DFT results

Mg4MnS5 (I-4) by r2SCAN+rVV10 -> maximum longitudinal piezoelectric strain coefficient 5.84 pC/N, maximum longitudinal piezoelectric stress coefficient 0.35 C/m2, largest thin-film transverse piezoelectric coefficient e31,f 0.32 C/m2, hydrostatic piezoelectric strain constant 0.0 pC/N, largest shear component of the piezoelectric tensor d<sub>ij</sub> 10.1 pC/N